COOH_ads on platinum (111) by rev-vdW-DF2 → smallest bond length between O of the adsorbate and Pt of the surface 2.24 angstrom, smallest bond length between C of the adsorbate and Pt of the surface 1.97 angstrom, longest O-C bond length in the adsorbate 1.33 angstrom, d(O–H) in the adsorbate 0.98 angstrom